| Crystal | Theory | Result |
|---|---|---|
| Al(C5H5)(N(CH₃)₂)2* decomposition to Al(N(CH₃)₂)2* and C5H5* on the Al/Sc-terminated Al₃Sc(111) slab | rev-vdW-DF2 | r(Al···C) of the scissile bond in the transition structure 2.62 Å; transition-state imaginary-mode wavenumber with immobile slab atoms, sign dropped 61 cm-1; zero-point energy correction to the forward activation energy -0.06 eV |
| Al(N(CH₃)₂)(CH₃)* → Al(N(CH₃)₂)* + CH₃* on the Al-terminated Al₃Ti(110) surface | rev-vdW-DF2 | r(Al···C) of the scissile bond in the transition structure 3.97 Å; transition-state imaginary-mode wavenumber with immobile slab atoms, sign dropped 172 cm-1; Q_ads^TS (Bader, net) -1.44 e; zero-point energy correction to the forward activation energy -0.05 eV |
| surface reaction Al(CH₃CH(CH₂)CH₃)3(ads) → Al(CH₃CH(CH₂)CH₃)2(ads) + CH₃CH(CH₂)CH₃(ads) on NiAl(110) with mixed Al/Ni termination | rev-vdW-DF2 | r(Al···C) of the scissile bond in the transition structure 2.82 Å; transition-state imaginary-mode wavenumber with immobile slab atoms, sign dropped 29 cm-1; Q_ads^TS (Bader, net) 0.06 e; zero-point energy correction to the forward activation energy -0.02 eV |
| splitting of Al(C₂H₅)₂F* into Al(C₂H₅)F* and C₂H₅* on the Al₃Ta(110) surface with aluminum as the outermost layer | rev-vdW-DF2 | r(Al···C) of the scissile bond in the transition structure 2.55 Å; transition-state imaginary-mode wavenumber with immobile slab atoms, sign dropped 17 cm-1; Q_ads^TS (Bader, net) -0.92 e; zero-point energy correction to the forward activation energy -0.02 eV |